Calculated properties

Calculations on an O atom (bonded to 3 In and 1 Zn; 3.81 Å from the defect) at an O vacancy (charge 0; the missing O was bonded to 2 In and 2 Ga; nearest metals In at 2.1 Å, In at 2.1 Å, Ga at 2.1 Å, Ga at 2.4 Å and In at 3.5 Å) in non-crystalline In–Ga–Zn oxide with [In]:[Ga]:[Zn] = 3:2:1 with HSE06 on r²SCAN geometries (remark: such values missed their lab check; a learned potential made the glass) yield a ¹⁷O NMR quadrupolar coupling parameter C_Q of 3.97 MHz. With r²SCAN, we obtain for oxygen interstitial close to the amorphous SiO2/amorphous InGaZnO4 interface (1.7 Å into the amorphous InGaZnO4 from interface 2, bonded to 1 O at charge +2, bonded to 1 Ga + 1 In + 1 Zn at charge -2) (remark: one site in one model; the glass itself may hold the carrier; not converged with the cell's size; the same calculation in HSE06 missed its lab check) an ε(0/-2) − E_VBM, a-InGaZnO4 of 1.02 eV.